r2SCAN predicts that Ti3Ni2Si3 in Cmcm has a ρλ figure of merit along the worst transport axis of 22.2 ×10⁻¹⁶ Ω m².
r2SCAN predicts that MgPd3B in Cm has a ρλ figure of merit along the worst transport axis of 28.5 ×10⁻¹⁶ Ω m².
r2SCAN predicts that Au2Hf2Mg in P4/mbm has a ρλ figure of merit along the worst transport axis of 31.5 ×10⁻¹⁶ Ω m².
r2SCAN predicts that Co3CuPd2Se8 in R3m has a ρλ figure of merit along the worst transport axis of 25.5 ×10⁻¹⁶ Ω m².